Calculated properties

## Cu₃InO₂ (space group P2), +2.4% biaxial strain in the (001) plane
DFT-PBE results
atomic volume: 16.3 Å³/atom

## ordered CdS₀.₈Se₀.₂ (space group Cm)
PBE0@PBE results
calculated smallest direct gap: 2.443 eV

## TaS₂ (tantalum disulfide) (space group Pnnm), on the lattice of RuS2
DFT-PBEsol results
average nearest-neighbor distance: 2.270 Å
average distance from the Ta site to its 6 nearest neighbors: 2.316 Å

## ordered LiCl₀.₅I₀.₅ (space group R3̄m), -1.2% biaxial strain in the (10-10) plane
DFT (LDA) results
calculated smallest direct gap: 3.110 eV

## AlHfLuNb (space group Pmm2)
DFT-PBE results
crystallographic density D_x: 9.365 g/cc
average nearest-neighbor distance: 3.002 Å
a-axis length: 3.110 Å
lattice parameter b: 4.976 Å
c-axis length: 5.422 Å
average distance from the Lu site to its 12 nearest neighbors: 3.116 Å

## cubic perovskite rubidium lead iodide
WC results
CBM effective mass: 0.15 m0

## N₄TaTiW₂ (space group P3m1), at 1.5 GPa
DFT-r2SCAN results
calculated bandgap energy: 0.00 eV

## ordered In₀.₅Ga₀.₅Se (space group R3m)
PBEsol+D3 results
lowest zone-center optical phonon frequency (negative if imaginary): 48.26 1/cm

## Sn2CSi (space group P-4m2)
DFT-PBEsol results
formation energy per atom: 0.66 eV per atom

## Ag₃FeNa₃O₄ (space group P6₃mc)
PBE+U results
magnetization M: 0.00 Bohr magnetons per atom

## PbMoO3 (space group Pm-3m), on the lattice of PbBiO3
DFT-PBE results
density of states within about 0.4 eV of the Fermi energy: 0.637 states/eV per atom

## WSe₃ (tungsten triselenide) (space group P6/mmm)
DFT-r2SCAN results
remark: doubtful: it includes the strain energy of another functional's geometry
energy difference ΔE with respect to the P4/ncc phase: 300.4 meV per atom

## B2 TiZn (space group Pm-3m), +0.8% biaxial strain in the (001) plane
PET-MAD-S 1.6 (machine-learned potential) results
remark: without LO-TO splitting
highest optical phonon frequency at Γ: 226 1/cm

## ordered Sc₀.₈Al₀.₁In₀.₁N (space group R3̄m)
r2SCAN+rVV10 results
calculated bandgap energy: 0.67 eV

## NbSSe₃W (space group P3m1)
GFN1-xTB (tight binding) results
remark: without LO-TO splitting
highest optical phonon frequency at Γ: 402 1/cm

## BGaSb₂ (space group R3m)
DFT (LDA) results
atomic volume: 22.4 Å³/atom